Calculated properties

| crystal | system | functional | result |
|---|---|---|---|
| H-terminated Si(001)-(2×1) | reaction Si2H6(g) + H* → Si2H5* + H2(g) (exchange with a surface group; the molecule's Si atom gives one of its own H atoms to the leaving group, and takes the surface's) at a surface Ge atom next to Si, 2.36 nm² simulation cell | r2SCAN+rVV10 | transition-state interatomic distance of the Si–Ge bond made in the reaction 3.82 Å; transition-state interatomic distance of the Si–H bond made in the reaction 2.70 Å; TS distance between the two H atoms that become bonded 1.10 Å; R(Si-H) in the transition-state geometry, shorter of the two bonds broken 1.55 Å; TS bond length of the longer of the two Si–H bonds that are cleaved 1.64 Å; R(Ge-H) in the transition-state geometry, bond broken 1.54 Å |
| adsorbate-free Ge(001)-(2×1) | reaction SiHCl3(g) → SiCl3* + H* (dissociative adsorption) at neighbouring atoms of two dimers in one row (bare Ge and bare Ge), 2.56 nm² simulation cell | r2SCAN+rVV10 | transition-state interatomic distance of the Si–Ge bond made in the reaction 2.67 Å; transition-state interatomic distance of the H–Ge bond made in the reaction 1.96 Å; R(Si-H) in the transition-state geometry, bond broken 1.61 Å; lower-bound estimate of the transition structure's imaginary frequency 55 cm⁻¹ |